NbKS2 [R-3m]
functional: hybrid DFT (HSE06)
calculated min. direct gap: 1.60 eV

Li2SiN2 [I-42d]
functional: hybrid DFT (HSE06)
calculated min. direct gap: 6.01 eV

dipotassium pentafluoroaluminate (K2AlF5) [P4/mmm]
functional: hybrid DFT (HSE06)
calculated min. direct gap: 8.54 eV
calculated density: 2.50 g/cm^3
lab value: K2AlF5 (K2AlF5-2, orthorhombic Pbcn): density = 2.959 g/cm³ (single crystal, 293 K, X-ray density, single-crystal X-ray diffraction)

ZnNaP [P-6m2]
functional: hybrid DFT (HSE06)
calculated min. direct gap: 1.59 eV
calculated density: 3.14 g/cm^3
ΔE vs. competing phases: 37 meV per atom

ZrMg2Cl2F6 [C2/m]
functional: hybrid DFT (HSE06)
calculated min. direct gap: 5.84 eV

Be4CaBaN4 [I422]
functional: hybrid DFT (HSE06)
calculated min. direct gap: 2.83 eV

InBiCs2Br6 [P21/c]
functional: HSEsol
calculated min. direct gap: 1.66 eV
calculated band gap with SOC: 0.70 eV
calculated density: 4.49 g/cm^3
ΔE vs. competing phases: 50 meV per atom

MgBe2BP3O12 [I-4]
functional: hybrid DFT (HSE06)
calculated min. direct gap: 7.20 eV
calculated density: 2.73 g/cm^3
ΔE vs. competing phases: 43 meV per atom

Ni3LiO4 [Cmmm]
functional: hybrid DFT (HSE06)
calculated min. direct gap: 2.13 eV
calculated density: 5.86 g/cm^3

BiCaO2Cl [P21/m]
functional: hybrid DFT (HSE06)
calculated min. direct gap: 4.64 eV
calculated density: 5.25 g/cm^3
ΔE vs. competing phases: 19 meV per atom

MnMgTe2 [P-3m1]
functional: r2SCAN+rVV10
calculated min. direct gap: 1.21 eV

chromium(III) vanadate (CrVO4) [Cc]
functional: HSE06+D3
calculated min. direct gap: 2.49 eV
calculated density: 4.71 g/cm^3